Calculated properties

Sc$_3$AsTe [No. 11] / DFT (r2SCAN) / free-carrier plasma frequency: 1.85 eV / root-mean-square Fermi velocity: 2.36 ×10⁵ m/s / product of resistivity and mean free path: 35.4 ×10⁻¹⁶ Ω m² / smallest intraband plasma frequency: 1.57 eV / largest principal plasma frequency: 2.18 eV / ρλ product along the best axis: 24.8 ×10⁻¹⁶ Ω m²
Ru$_2$MnScC [No. 123] / DFT (r2SCAN) / free-carrier plasma frequency: 3.59 eV / root-mean-square Fermi velocity: 3.99 ×10⁵ m/s / product of resistivity and mean free path: 16.4 ×10⁻¹⁶ Ω m² / smallest intraband plasma frequency: 3.21 eV / largest principal plasma frequency: 4.25 eV / ρλ product along the best axis: 12.1 ×10⁻¹⁶ Ω m²
ZrCoRhAl [F-43m] / DFT (r2SCAN) / free-carrier plasma frequency: 3.33 eV / root-mean-square Fermi velocity: 4.54 ×10⁵ m/s / product of resistivity and mean free path: 20.6 ×10⁻¹⁶ Ω m²
Mn$_3$LiSe$_2$S$_4$ [No. 164] / r²SCAN+rVV10 / free-carrier plasma frequency: 2.31 eV / root-mean-square Fermi velocity: 3.32 ×10⁵ m/s / product of resistivity and mean free path: 33.0 ×10⁻¹⁶ Ω m² / smallest intraband plasma frequency: 1.71 eV / largest principal plasma frequency: 2.56 eV / ρλ product along the best axis: 27.3 ×10⁻¹⁶ Ω m²
Nb$_2$S [No. 129] / r²SCAN+rVV10 / free-carrier plasma frequency: 3.66 eV / root-mean-square Fermi velocity: 3.80 ×10⁵ m/s / product of resistivity and mean free path: 15.7 ×10⁻¹⁶ Ω m² / smallest intraband plasma frequency: 2.24 eV / largest principal plasma frequency: 4.20 eV / ρλ product along the best axis: 12.0 ×10⁻¹⁶ Ω m²
Ag7In4Ga [C2/m] / DFT (r2SCAN) / free-carrier plasma frequency: 5.54 eV / root-mean-square Fermi velocity: 9.88 ×10⁵ m/s / product of resistivity and mean free path: 16.8 ×10⁻¹⁶ Ω m² / smallest intraband plasma frequency: 4.56 eV / largest principal plasma frequency: 6.70 eV / ρλ product along the best axis: 12.6 ×10⁻¹⁶ Ω m²
Y7AsS5 [Cmcm] / DFT (r2SCAN) / free-carrier plasma frequency: 2.41 eV / root-mean-square Fermi velocity: 3.33 ×10⁵ m/s / product of resistivity and mean free path: 30.2 ×10⁻¹⁶ Ω m² / smallest intraband plasma frequency: 1.97 eV / largest principal plasma frequency: 2.76 eV / ρλ product along the best axis: 23.9 ×10⁻¹⁶ Ω m²
CoTi$_2$Zr [No. 62] / DFT (r2SCAN) / free-carrier plasma frequency: 1.99 eV / root-mean-square Fermi velocity: 1.62 ×10⁵ m/s / product of resistivity and mean free path: 22.7 ×10⁻¹⁶ Ω m² / smallest intraband plasma frequency: 1.56 eV / largest principal plasma frequency: 2.45 eV / ρλ product along the best axis: 16.4 ×10⁻¹⁶ Ω m²
Pt$_5$Rh$_2$Fe$_2$ [No. 69] / DFT (r2SCAN) / free-carrier plasma frequency: 5.37 eV / root-mean-square Fermi velocity: 4.75 ×10⁵ m/s / product of resistivity and mean free path: 9.22 ×10⁻¹⁶ Ω m² / smallest intraband plasma frequency: 4.72 eV / largest principal plasma frequency: 5.85 eV / ρλ product along the best axis: 7.71 ×10⁻¹⁶ Ω m²
Al$_3$Au$_4$Ca [No. 123] / DFT (r2SCAN) / free-carrier plasma frequency: 6.12 eV / root-mean-square Fermi velocity: 9.07 ×10⁵ m/s / product of resistivity and mean free path: 12.6 ×10⁻¹⁶ Ω m² / smallest intraband plasma frequency: 3.67 eV / largest principal plasma frequency: 7.03 eV / ρλ product along the best axis: 9.82 ×10⁻¹⁶ Ω m²
La$_2$Te [No. 63] / r²SCAN+rVV10 / free-carrier plasma frequency: 3.20 eV / root-mean-square Fermi velocity: 3.89 ×10⁵ m/s / product of resistivity and mean free path: 19.9 ×10⁻¹⁶ Ω m² / smallest intraband plasma frequency: 1.80 eV / largest principal plasma frequency: 4.54 eV / ρλ product along the best axis: 10.7 ×10⁻¹⁶ Ω m²
Y3Ni2Pd [P4/mmm] / DFT (r2SCAN) / free-carrier plasma frequency: 5.73 eV / root-mean-square Fermi velocity: 6.30 ×10⁵ m/s / product of resistivity and mean free path: 9.62 ×10⁻¹⁶ Ω m² / smallest intraband plasma frequency: 5.71 eV / largest principal plasma frequency: 5.76 eV / ρλ product along the best axis: 9.45 ×10⁻¹⁶ Ω m²
ZnPtRuHf [No. 216] / DFT (r2SCAN) / free-carrier plasma frequency: 2.59 eV / root-mean-square Fermi velocity: 7.10 ×10⁵ m/s / product of resistivity and mean free path: 53.7 ×10⁻¹⁶ Ω m²
MgIn12Ga7 [R-3] / DFT (r2SCAN) / free-carrier plasma frequency: 5.56 eV / root-mean-square Fermi velocity: 8.47 ×10⁵ m/s / product of resistivity and mean free path: 14.4 ×10⁻¹⁶ Ω m² / smallest intraband plasma frequency: 5.36 eV / largest principal plasma frequency: 5.65 eV / ρλ product along the best axis: 14.1 ×10⁻¹⁶ Ω m²
MoMnB2 [Amm2] / DFT (r2SCAN) / free-carrier plasma frequency: 2.27 eV / root-mean-square Fermi velocity: 2.94 ×10⁵ m/s / product of resistivity and mean free path: 30.9 ×10⁻¹⁶ Ω m² / smallest intraband plasma frequency: 2.18 eV / largest principal plasma frequency: 2.38 eV / ρλ product along the best axis: 27.8 ×10⁻¹⁶ Ω m²
Bi$_3$In$_2$ [No. 1] / r²SCAN+rVV10 / free-carrier plasma frequency: 3.93 eV / root-mean-square Fermi velocity: 6.25 ×10⁵ m/s / product of resistivity and mean free path: 21.5 ×10⁻¹⁶ Ω m² / smallest intraband plasma frequency: 3.53 eV / largest principal plasma frequency: 4.50 eV / ρλ product along the best axis: 17.3 ×10⁻¹⁶ Ω m²